## Ta2VO6 [P42/mnm]
an independent-particle absorption spectrum (r²SCAN, shifted to HSE06's gap) results
photon energy at which absorption reaches 1 per μm: 1.61 eV
long-wave birefringence by independent particles: 0.199
long-wave refractive index by independent particles: 2.61
electronic permittivity by independent particles: 6.81
limiting solar efficiency of a film 50 nm thick: 20.5 %
calculated height of the onset of absorption above the band gap: 0.13 eV

## VWO4 [P-1], gap: HSE06, wavelength: 589, thickness: 500
r²SCAN+U with independent particles and HSE06's gap, where absorption reaches 1 per μm results
remark: by direct transitions alone, 0.14 eV above the indirect gap
photon energy at which absorption reaches 1 per μm: 1.37 eV

## TiO2 [Pbcn], gap: HSE06, wavelength: 589, thickness: 500
r²SCAN with independent particles and HSE06's gap, where absorption reaches 1 per μm results
photon energy at which absorption reaches 1 per μm: 4.08 eV

## epsilon-ferric oxide
r²SCAN+U with independent particles and r²SCAN+U's gap, where absorption reaches 1 per μm results
remark: by direct transitions alone, 0.22 eV above the indirect gap
photon energy at which absorption reaches 1 per μm: 2.43 eV

## SmCuO3 [Pnma]
r²SCAN+U with independent particles and r²SCAN+U's gap, where absorption reaches 1 per μm results
photon energy at which absorption reaches 1 per μm: 0.74 eV

## In2GaAsSe3 [P3m1]
r²SCAN with independent particles and HSE06's gap, where absorption reaches 1 per μm results
remark: by direct transitions alone, 0.33 eV above the indirect gap
photon energy at which absorption reaches 1 per μm: 1.62 eV

## SbAs9Cl26 [P1], gap: HSE06, wavelength: 589, thickness: 500
r²SCAN with independent particles and HSE06's gap, where absorption reaches 1 per μm results
photon energy at which absorption reaches 1 per μm: 2.25 eV

## K6LiCu3Si2As6 [R32]
r²SCAN with independent particles and HSE06's gap, where absorption reaches 1 per μm results
remark: by direct transitions alone, 0.06 eV above the indirect gap
photon energy at which absorption reaches 1 per μm: 0.77 eV

## Tl4CdNb2O8 [C2]
r²SCAN with independent particles and HSE06's gap, where absorption reaches 1 per μm results
remark: by direct transitions alone, 0.11 eV above the indirect gap
photon energy at which absorption reaches 1 per μm: 3.74 eV

## KTaSi2O7 [P4bm], gap: own, wavelength: 589, thickness: 500
r²SCAN with independent particles and r²SCAN's gap, where absorption reaches 1 per μm results
photon energy at which absorption reaches 1 per μm: 4.82 eV

## Zn5O8H8Br6 [P-1]
r²SCAN+rVV10 with independent particles and HSE06's gap, where absorption reaches 1 per μm results
remark: by direct transitions alone, 0.09 eV above the indirect gap
photon energy at which absorption reaches 1 per μm: 2.47 eV

## TlInO2 [R-3m]
r²SCAN+rVV10 with independent particles and HSE06's gap, where absorption reaches 1 per μm results
remark: by direct transitions alone, 0.77 eV above the indirect gap
photon energy at which absorption reaches 1 per μm: 2.11 eV

## CuTiO3 [P-1], gap: HSE06, wavelength: 193, thickness: 500
r²SCAN+U with independent particles and HSE06's gap, where absorption reaches 1 per μm results
remark: by direct transitions alone, 0.20 eV above the indirect gap
photon energy at which absorption reaches 1 per μm: 3.60 eV

## Nb2V4O9 [P3c1]
r²SCAN+U with independent particles and r²SCAN+U's gap, where absorption reaches 1 per μm results
remark: by direct transitions alone, 0.28 eV above the indirect gap
photon energy at which absorption reaches 1 per μm: 0.88 eV

## Ca2Hf5O12 [C2]
r²SCAN with independent particles and HSE06's gap, where absorption reaches 1 per μm results
photon energy at which absorption reaches 1 per μm: 5.32 eV

## ordered LiTa0.125Nb0.875O3 [R3]
r²SCAN with independent particles and HSE06's gap, where absorption reaches 1 per μm results
remark: by direct transitions alone, 0.06 eV above the indirect gap
photon energy at which absorption reaches 1 per μm: 5.20 eV

## Sr2AuO3 [C2/m]
r²SCAN with independent particles and HSE06's gap, where absorption reaches 1 per μm results
remark: by direct transitions alone, 0.05 eV above the indirect gap
photon energy at which absorption reaches 1 per μm: 2.17 eV

## Sr2ZrTi(BO3)4 [P-1], gap: own, wavelength: 589, thickness: 500
r²SCAN with independent particles and r²SCAN's gap, where absorption reaches 1 per μm results
photon energy at which absorption reaches 1 per μm: 3.70 eV

## GaSe (gallium selenide) [Pnnm]
r²SCAN with independent particles and HSE06's gap, where absorption reaches 1 per μm results
remark: by direct transitions alone, 0.47 eV above the indirect gap
photon energy at which absorption reaches 1 per μm: 2.20 eV

## BiCrO3 [C2/c], gap: HSE06, wavelength: 193, thickness: 500
r²SCAN+U with independent particles and HSE06's gap, where absorption reaches 1 per μm results
remark: by direct transitions alone, 0.59 eV above the indirect gap
photon energy at which absorption reaches 1 per μm: 3.50 eV

## Zn2Ge3Te5 [R3m]
r²SCAN with independent particles and HSE06's gap, where absorption reaches 1 per μm results
remark: by direct transitions alone, 0.13 eV above the indirect gap
photon energy at which absorption reaches 1 per μm: 1.42 eV

## BeSi3H6 [P-1]
r²SCAN with independent particles and HSE06's gap, where absorption reaches 1 per μm results
remark: 0.48 eV above the gap
photon energy at which absorption reaches 1 per μm: 3.65 eV

## CaCuO2 [Cmcm]
r²SCAN+U+rVV10 with independent particles and r²SCAN+U+rVV10's gap, where absorption reaches 1 per μm results
remark: by direct transitions alone, 0.10 eV above the indirect gap
photon energy at which absorption reaches 1 per μm: 2.04 eV

## KInSb4 [Pnma], gap: own, wavelength: 589, thickness: 500
r²SCAN with independent particles and HSEsol's gap, where absorption reaches 1 per μm results
photon energy at which absorption reaches 1 per μm: 0.84 eV

## ordered Hf0.5Zr0.5Cl4 [C2], gap: HSE06, wavelength: 589, thickness: 500
r²SCAN+rVV10 with independent particles and HSE06's gap, where absorption reaches 1 per μm results
remark: by direct transitions alone, 0.13 eV above the indirect gap
photon energy at which absorption reaches 1 per μm: 4.50 eV

## FrH [Fm-3m]
r²SCAN with independent particles and HSE06's gap, where absorption reaches 1 per μm results
photon energy at which absorption reaches 1 per μm: 2.81 eV

## Mg6NbO8 [Cmmm]
r²SCAN with independent particles and G0W0's gap, where absorption reaches 1 per μm results
remark: by direct transitions alone, 2.19 eV above the indirect gap
photon energy at which absorption reaches 1 per μm: 4.80 eV

## zinc blende tin carbide
r²SCAN with independent particles and HSE06's gap, where absorption reaches 1 per μm results
photon energy at which absorption reaches 1 per μm: 1.82 eV

## cubic boron arsenide
r²SCAN with independent particles and HSE06's gap, where absorption reaches 1 per μm results
remark: by direct transitions alone, 2.36 eV above the indirect gap
photon energy at which absorption reaches 1 per μm: 4.16 eV

## Mg3Al4C4S [P63/mmc], gap: HSE06, wavelength: 633, thickness: 500
r²SCAN with independent particles and HSE06's gap, where absorption reaches 1 per μm results
remark: by direct transitions alone, 1.36 eV above the indirect gap
photon energy at which absorption reaches 1 per μm: 3.88 eV

## ordered TlTa0.5Nb0.5O3 [R3]
r²SCAN with independent particles and HSE06's gap, where absorption reaches 1 per μm results
remark: by direct transitions alone, 0.92 eV above the indirect gap
photon energy at which absorption reaches 1 per μm: 4.69 eV

## La3BeTiS7 [P63]
r²SCAN with independent particles and HSE06's gap, where absorption reaches 1 per μm results
photon energy at which absorption reaches 1 per μm: 1.63 eV